Computed values

At the r²SCAN-D4//ωB97X-D3(BJ) level, the gas-phase electron-impact reaction e + HSCH₂CH₂SH → CH₂CH₂SH⁺ + SH + 2e with rearrangement of the cation (parent molecule: 1,2-ethanedithiol) (remark: not checked against measurements) shows a thermochemical onset at 0 K of 9.69 eV.
According to PBE0-D3(BJ)//ωB97X-D3(BJ), the gas-phase dissociative ionization e⁻ + SnF4(py) → SnF3(py) + F⁺ + 2 e⁻ (py: pyridine) (remark: not checked against measurements) has a thermochemical onset at 0 K of 22.07 eV.
According to ωB97M-V//ωB97X-D3(BJ), Cl-atom loss on electron ionization of gaseous SiCl₃(OH) (products: SiCl₂(OH)⁺ + Cl + 2 e⁻) (remark: not checked against measurements) has a thermochemical onset at 0 K of 12.26 eV.
According to PBE0-D3(BJ)//ωB97X-D3(BJ), the gas-phase ion-pair formation e⁻ + InH(NEtMe) → InH⁻ + NEtMe⁺ (rearranged) + e⁻ (remark: not checked against measurements) has a thermochemical onset at 0 K of 5.95 eV.
At the CCSD(T)//ωB97X-D3(BJ) level, electron-impact ion-pair formation from gas-phase POCl₂ giving POCl⁺ and Cl⁻ (remark: not checked against measurements) shows a thermochemical onset at 0 K of 9.04 eV.
According to r²SCAN-D4//ωB97X-D3(BJ), electron-impact ion-pair formation from gas-phase TeHCl giving TeCl⁺ and H⁻ (remark: not checked against measurements) has a thermochemical onset at 0 K of 10.62 eV.
At the B2GP-PLYP-D3(BJ)//ωB97X-D3(BJ) level, the gas-phase dissociative ionization e⁻ + CoCp2 → CoCp⁺ + Cp + 2 e⁻ (remark: not checked against measurements; a ground state's spin is unsure) shows a thermochemical onset at 0 K of 10.72 eV.
At the B2GP-PLYP-D3(BJ)//ωB97X-D3(BJ) level, the gas-phase ion-pair formation e⁻ + MoCl3(OEt) → MoCl3⁻ + OEt⁺ (rearranged) + e⁻ (remark: not checked against measurements) shows a thermochemical onset at 0 K of 7.38 eV.
At the r²SCAN-D4//ωB97X-D3(BJ) level, the gas-phase dissociative ionization e⁻ + B(SiMe3)Cl2 → BCl2 + SiMe3⁺ + 2 e⁻ (remark: not checked against measurements) shows a thermochemical onset at 0 K of 9.81 eV.
According to CCSD(T)//ωB97X-D3(BJ), the gas-phase dissociative ionization e⁻ + Bi(OtBu) → Bi + OtBu⁺ (rearranged) + 2 e⁻ (remark: not checked against measurements) has a thermochemical onset at 0 K of 8.19 eV.
At the CCSD(T)//ωB97X-D3(BJ) level, the gas-phase electron-impact dissociative ionization SnCl(NH₂)₃ + e⁻ → Cl⁺ + Sn(NH₂)₃ + 2e⁻ (remark: not checked against measurements) shows a thermochemical onset at 0 K of 16.85 eV.
According to CCSD(T)//ωB97X-D3(BJ), the gas-phase dissociative electron attachment e⁻ + SiMeF3 → SiF3 + CH3⁻ (remark: not checked against measurements) has a thermochemical onset at 0 K of 4.32 eV.